Q: What does RPBE-D3//r2SCAN+rVV10 give for Ru(EtCp)2 adsorbed on α-cristobalite SiO2(101) with 2.4 OSiMe3 and 2.4 OH per nm² (not dissociated, surface concentration 0.61E14 cm-2) (remark: not checked against measurements; one of several forms of this termination)?
A: The adsorption energy (negative if bound) is -0.65 eV.

Task: estimate the r2SCAN + Landauer transport result for Al at the Σ11 (332)[1-10] symmetric tilt grain boundary in bcc Mo (substituting for Mo, 4.3 solute atoms per nm²) (remark: this method missed its lab check on pure metals' clean boundaries; may not be converged).
Answer: specific resistance added to the clean boundary's -0.037 fΩ m², specific resistance 0.877 fΩ m², mean electron reflection probability 51.4 % and Landauer conductance per area 0.5858 ×10¹⁵ S/m²

Task: estimate the r²SCAN result for Cl migration by the vacancy mechanism in cubic Sc2O3 (Ia-3) (path: the lowest for long-range travel, on O's site, paired with a vacancy of O, charge +3) (remark: a rival form or path lies close; not checked against measurements).
Answer: lowest principal value of the saddle's elastic dipole less the ground state's orientation average (positive if it expands the crystal) -3.2 eV, middle principal value of the saddle's elastic dipole less the ground state's orientation average (positive if it expands the crystal) -0.8 eV and highest principal value of the saddle's elastic dipole less the ground state's orientation average (positive if it expands the crystal) 16.4 eV

Q: What does r²SCAN give for Pca2₁ Hf0.5Zr0.5O2 with 6.25% Ce on the cation sites ((111) film, -3% biaxial strain, Hf15Zr15Ce2O64 SQS cell, single domain, axis 1 = long axis, axis 3 ∥ P (fluorite reference)) (remark: not checked against measurements)?
A: The elastic constant C11 is 421 GPa, the elastic constant C22 is 417 GPa, the elastic constant C33 is 401 GPa, the elastic constant C23 is 146 GPa, the elastic constant C13 is 142 GPa and the elastic constant C12 is 179 GPa.